DFT results

Formula, Case, Functional, Remark, Result
a free-standing (101) film of 6 cation layers cut from tetragonal (P42/nmc) HfO2, "indexed on a 3.6 × 3.6 × 5.2 Å cell, 1×2 cell, bare", one-shot HSE06 on r2SCAN+rVV10 orbitals and geometries, not checked against measurements, "polymorph energy of the bulk from which the slab was cut, measured from the monoclinic (P21/c) bulk 155.5 meV per cation"
"slab model of the tetragonal ZrO2 (100) surface (P42/nmc, free-standing, 6 cation layers)", "indexed on a 3.6 × 3.6 × 5.2 Å cell, bare", HSE06 on r2SCAN+rVV10 geometries, not checked against measurements, "polymorph energy of the bulk from which the slab was cut, measured from the monoclinic (P21/c) bulk 95.3 meV per cation"
"freestanding (101)-oriented Hf0.5Zr0.5O2 thin film 10 cation layers thick, cut from the ferroelectric orthorhombic Pca2_1 phase", "polar axis c, Hf and Zr in alternate planes, bare", r2SCAN+rVV10, not checked against measurements, "polymorph energy of the bulk from which the slab was cut, measured from the monoclinic (P21/c) bulk 38.7 meV per cation; vacuum level offset ΔE_vac (positive polar face minus negative polar face) -2.77 eV"